Computed values

When rhombohedral GaInO6Sc2 (R3, rhombohedral) is calculated with optB88-vdW, the formation energy per atom is -2.98 eV atom⁻¹.